First-principles data

WTeSe/ZrSeS heterobilayer / r2SCAN+rVV10 / interlayer binding energy 15.45 meV Å⁻² / van der Waals gap 3.395 Å / interface dipole energy -0.084 eV
ZrMo2 contact on BP(001) / r2SCAN with HSE06 band edges (remark: this method failed its lab check) / Ec − EF at the interface 0.99 eV / EF − Ev at the interface 0.95 eV
TiCr2 contact on GaN(0001) / r2SCAN / interfacial energy γ 0.16 J/m^2
NiSi/a-HfO2 gate stack / r2SCAN (remark: a learned potential made the glass) / work function Φ of the detached electrode 4.658 eV / ideal work of separation with unrelaxed surfaces 1.342 J/m^2
Y2C(0001) on AlF3(0001) / r2SCAN+rVV10 (remark: this method failed a lab check: work of separation) / work of separation 2.24 J/m^2
Y contact on ZnS(110) / r2SCAN with HSE06 band edges (remark: this method failed a lab check: a barrier's change between two contacts on one III–V crystal; this method failed a lab check: a barrier's change between two nitrides or other such compounds on Si or Ge) / Ec − EF at the interface 1.10 eV / EF − Ev at the interface 2.26 eV
AgInTe2(001) on orthorhombic BaTiO3(100) / r2SCAN+rVV10 / work of separation 0.36 J/m^2 / shortest interatomic distance across the interface 2.14 Å / interface dipole potential 2.68 eV
film of SiO2(100) (P4_12_12) on NdSe2(100) / r2SCAN+rVV10 with HSE06 band edges (remark: 4f levels left out) / valence-band edge of SiO2 above that of NdSe2 -4.10 eV / conduction-band edge of SiO2 above that of NdSe2 3.01 eV
Cu(111) on Si2N2O(110) (sinoite structure) / r2SCAN+rVV10 (remark: this method failed its lab check) / work of separation 1.64 J/m^2 / W_adh (upper limit 2 × metal surface energy) 1.64 J/m^2 / θc 97 °
β-Al1.25Ga0.75O3/β-AlGaO3 on a (010) β-Ga2O3 substrate / a dielectric-dependent hybrid+SOC (remark: this method failed a lab check: barrier for holes) / valence-band edge of β-Al1.25Ga0.75O3 above that of β-AlGaO3 -0.065 eV
LaSe(100)/Li3As(10-11) contact / r2SCAN+rVV10 with HSE06 band edges (remark: this method failed a lab check: a barrier's change between two metals on one substrate) / Ec − EF at the interface -0.34 eV / EF − Ev at the interface 1.42 eV
HfNi2Si2 contact on ZnTe(110) / r2SCAN with HSE06 band edges (remark: this method failed its lab check) / Ec − EF at the interface 1.18 eV / EF − Ev at the interface 0.78 eV